rev-vdW-DF2 gives Ti_Si antisite 5.0 Å below the Si/Ti-terminated TiSi(210) surface (b shortest, a longest axis (b < c < a)) a z(Ti) − z(top atoms of clean surface) of -4.75 angstrom, a shift of Ti from its lattice site of 0.39 angstrom, a shortest d(Ti–Si) of 2.52 angstrom, a distance from the Ti atom to its nearest Ti neighbor of 2.55 angstrom, a Bader charge on Ti of 0.38 e and a largest shift in a host atom's position of 0.32 angstrom.